Simulation summary

When the band of the twist of BH2 bonded to Ge and Si (one mode per cell) at the reacting site after the step BH3(g) → BH2* + H* (at the two atoms of one dimer (bare Si and bare Ge)) on otherwise H-terminated Si(001)-2×1 (2.4 nm² cell) is calculated with rev-vdW-DF2 (remark: not checked against measurements; the product may have lower forms), the IR band intensity per simulation cell (electric field along the surface normal) is 0.0 km/mol.

We ran rev-vdW-DF2 on the band of the bend of OH bonded to Si (mixed with the Si-O stretch of OH bonded to Si; the lower in wavenumber of 2 such; one mode per cell) at the reacting site after the step Hf-O-H* + SiCl4 → Hf-O-SiCl3* + HCl (earlier: HfCl4 binds at O-H and loses Cl as HCl, then H2O replaces the grafted group's Cl with OH, releasing HCl (three times)) on low-cristobalite SiO₂(101) (single-silanol coverage: 4.9 nm⁻²) (1.6 nm² cell) (remark: not checked against measurements; the product may have lower forms) and found that its IR band intensity per simulation cell (electric field along the surface normal) is 38 km/mol.